KAgPo [P4/nmm] by PET-MAD-S 1.6 (machine-learned potential) → atomic volume 32.5 Å³ per atom
CuAl<sub>3</sub> [Pm-3m], on the lattice of TiAl3 by GGA-PBEsol → electron-phonon resistivity at 300 K 6.3 μΩ·cm
Cu<sub>4</sub>Sb [I4/m] by GGA-PBEsol → DOS within ~0.2 eV of E<sub>F</sub> 0.293 states/eV per atom
Cu2HgGeSTe2Se [Cm] by PET-OMat-S (machine-learned potential) → min. optical phonon freq. at Γ (imag. as negative) 27.31 cm-1